First-principles data

crystal, space group, theory, result
ordered Zr0.25Ti0.75Sb0.5P0.5, P3m1, PET-OMat-S (machine-learned potential), Hill shear modulus 64.23 GPa; aggregate Young's modulus Y (VRH) 162.0 GPa; stiffness matrix element C11 171.7 GPa; stiffness matrix element C12 64.75 GPa; stiffness matrix element C13 93.51 GPa; stiffness matrix element C33 176.7 GPa
Ti6Zn4AlCd, C2/m, PET-OMat-S (machine-learned potential), "Hill shear modulus 44.28 GPa; aggregate Young's modulus Y (VRH) 116.2 GPa; highest Γ-point phonon frequency of the simulation cell 314.7 1/cm; mixing enthalpy with respect to Cmmm Ti3Zn2Cd and Cmmm Ti3Zn2Al 2.867 meV atom⁻¹; isotropic Poisson ratio (VRH) 0.313; speed of sound (longitudinal, polycrystalline) 5.258 km/s"
NiCu2Sn4, C2/m, PET-OMat-S (machine-learned potential), "Hill shear modulus 29.81 GPa; aggregate Young's modulus Y (VRH) 79.44 GPa; isotropic Poisson ratio (VRH) 0.332; speed of sound (longitudinal, polycrystalline) 3.835 km/s; vt (polycrystal) 1.922 km/s; Debye temperature (elastic) 238.8 K"
Ag2ZnIn, I-4m2, MACE-MPA-0 (machine-learned potential), Hill shear modulus 12.97 GPa; aggregate Young's modulus Y (VRH) 36.51 GPa; stiffness matrix element C11 76.01 GPa; stiffness matrix element C12 63.52 GPa; stiffness matrix element C13 55.04 GPa; stiffness matrix element C33 93.84 GPa